Simulation summary

Within DFT-r2SCAN, Mg3HgTl2 (space group P63/mmc) is found to have a volume of 23.6 A^3/atom.
W3Se2S4 (space group Cmcm) was studied in r2SCAN+rVV10, where its heat of formation equals -0.82 eV per atom.
RbPbSb (space group Imm2) was studied in HSEsol, where its calculated direct band gap equals 0.34 eV, its crystal density equals 6.33 g/cm^3 and its energy relative to competing phases equals 21 meV atom⁻¹.
Mn2Ni3Pt3 (space group R-3m) was studied in DFT-r2SCAN, where its heat of formation equals -0.38 eV per atom.
Rb3Mg4Sb5O18 (space group P321) was studied in r2SCAN+rVV10, where its heat of formation equals -2.06 eV per atom.
Within r2SCAN+rVV10, TaReO6 (space group C2/m) is found to have a net magnetic moment μ of 0.00 Bohr magnetons per atom.
Sc2(SO3)3 (space group P63/m) was studied in G0W0 with the Bethe-Salpeter equation (from r2SCAN) (remark: estimated for the indirect exciton, with the direct one at 5.64 eV), where its calculated G0W0+BSE optical gap equals 5.53 eV.
K2TeO3 (space group P-3) was studied in diffusion Monte Carlo on cohesion (with LDA's fixed nodes), where its atomisation energy per atom calculated with diffusion QMC equals 3.62 eV per atom.
Within DFT-r2SCAN, CsMnCoAs2 (space group P4/mmm) is found to have a volume of 23.8 A^3/atom.
Within r2SCAN+rVV10, Cu2BeI4 (space group I-4) is found to have a volume of 28.2 A^3/atom.
Rh16Sn6Si7 (space group Fm-3m) was studied in DFT-r2SCAN, where its volume equals 14.9 A^3/atom.
CePt3 (space group Pm-3m) was studied in DFT-PBE, where its net magnetic moment μ equals 0.00 Bohr magnetons per atom.
Rb3CoFe3O8 (space group P1) was studied in r2SCAN+U, where its volume equals 17.7 A^3/atom.
Within DFT-r2SCAN, CsCuSe3 (space group C2/c) is found to have a crystal density of 4.18 g/cm^3, an energy relative to competing phases of 100 meV atom⁻¹, a cohesion energy of 2.94 eV per atom and a total DOS at the Fermi energy of 0.25 per eV per atom.
MgFe3O2(PO4)2 (space group P21/c) was studied in r2SCAN+U, where its heat of formation equals -2.28 eV per atom.
La3Lu4Th4 (space group I4/mmm) was studied in DFT-r2SCAN, where its volume equals 32.3 A^3/atom.